Zn₄Cd₂SeS₅ (space group P1, triclinic), +1% uniaxial strain parallel to [001] by hybrid DFT (HSE06) → calculated energy band gap 2.6 eV
NaScOsH₆ (sodium scandium osmium hydride) (space group F4̄3m, cubic) by hybrid DFT (HSE06) → calculated energy band gap 4.0 eV
Mg-Pt-Pd-Sn compound MgPtPdSn (space group Pmmm, orthorhombic) by DFT (r2SCAN) → calculated energy band gap 0.0 eV
ordered Rb₂Te₀.₅Se₀.₅S₂ (space group Cm, monoclinic), keeping the Cs₄TeSeS₄ lattice by DFT (r2SCAN) → calculated energy band gap 1.4 eV
CSi₃ (space group P6̄m2, hexagonal), (0001) biaxial strain, ε = +1.5% by GFN1-xTB (tight binding) → calculated energy band gap 0.0 eV
Sn5Ge2Si3 (space group Imm2) by rSCAN → calculated energy band gap 0.0 eV
Ga2AlBP4 (space group Amm2), -3% uniaxial strain along [010] by HLE16 → calculated energy band gap 1.4 eV
fluorite-type barium fluoride, (001) biaxial strain, ε = -2% by GLLB-SC → calculated energy band gap 12.7 eV; vs lab value: unstrained BaF2 (fluorite, Fm-3m): band gap 10.59 eV (low temperature)
rock-salt scandium monoselenide, (001) biaxial strain, ε = -2% by LAK → calculated energy band gap 0.0 eV
GaAl3AsSb3 (space group R3m), -1.5% uniaxial strain along [1-100] by r2SCAN+D4+SOC → calculated energy band gap 0.4 eV
CdFCl (space group R3̄m, rhombohedral) by OFR2 → calculated energy band gap 3.2 eV
Ag₂CdSnSe₄ (silver cadmium tin selenide) (space group I4̄2m, tetragonal) by B3PW91 → calculated energy band gap 1.0 eV